Computed values

formula, symmetry, case, method, remark, energy barrier Eb [eV]
Ir, Fm-3m, "jump of one solute Cr atom into a neighboring Ir vacancy, 2.72 Å jump with fractional vector 0, 0.5, 0.5", RPBE, not checked against measurements, 1.61